Calculated properties

At the SevenNet-l3i5 (machine-learned potential) level, Cr₄CuTe₈ (space group F-43m) shows a volume of 25.9 A^3/atom. According to MACE-MPA-0 (machine-learned potential), TaMo₂Si₄ (space group Amm2) has a volume of 14.2 A^3/atom. At the rev-vdW-DF2 level, GeSb₂Te₄ (GST-124) (space group Pbam) shows a volume of 32.9 A^3/atom. According to PBEsol+U, LaCrF6 (space group Fm-3m) has a volume of 19.0 A^3/atom. At the LDA level, CaSnZn₂O₄ (space group Pmm2) (remark: doubtful: it relaxed to a cell whose proportions differ from the given one's by over 8%) shows a volume of 15.0 A^3/atom. At the r²SCAN level, Sb₄O₇ (space group P-1) shows a volume of 14.7 A^3/atom. According to PBEsol, ZrTi₇O₄ (space group P3m1) has a volume of 12.4 A^3/atom. At the SevenNet-l3i5 (machine-learned potential) level, Ru₂SnPb₃ (space group Fmm2) shows a volume of 22.1 A^3/atom. According to r²SCAN, Ta₆W₅Mo (space group Immm) has a volume of 16.8 A^3/atom. At the HSE06 level, Hf4Ta4Ga3Si (space group P2) shows a volume of 17.9 A^3/atom. According to PET-OMAD-S (machine-learned potential), Ba₃Ag₃Al₂CdGe₆ (space group F222) has a volume of 22.3 A^3/atom. At the PBEsol level, CuSbSe (space group Pmn2₁) shows a volume of 20.7 A^3/atom. According to r²SCAN, ZrCr₆Ge₆ (space group P6/mmm) has a volume of 13.8 A^3/atom. According to MACE-MPA-0 (machine-learned potential), Cr₂Co (space group I4/mmm) has a volume of 11.0 A^3/atom. According to PET-MAD-S 1.6 (machine-learned potential), YTaN₂ (space group Pnma) has a volume of 12.5 A^3/atom. According to r²SCAN, Co₄W₂Si₃Ge (space group Amm2) has a volume of 12.4 A^3/atom. According to r²SCAN, LaY₃Sb₃Bi (space group Immm) has a volume of 31.7 A^3/atom. According to r²SCAN, Sr₂CuGaO₃S (space group P4/nmm) has a volume of 14.7 A^3/atom. At the PET-MAD-S 1.6 (machine-learned potential) level, Mg₈Rh₃Au (space group C2/m) shows a volume of 17.1 A^3/atom. At the r²SCAN level, TaVSi2P2 (space group P4mm) shows a volume of 14.2 A^3/atom. At the CHGNet 0.3.0 (machine-learned potential) level, Pt₂Ni₃ (space group I4/mmm) shows a volume of 12.9 A^3/atom. According to PET-OMAD-S (machine-learned potential), CsAuS (space group Cmcm) has a volume of 32.4 A^3/atom. At the PBEsol level, Ca₃EuP₂Br₂ (space group Pm) shows a volume of 26.4 A^3/atom. According to MACE-MPA-0 (machine-learned potential), BaCa3Pd2O6 (space group C2) has a volume of 15.0 A^3/atom.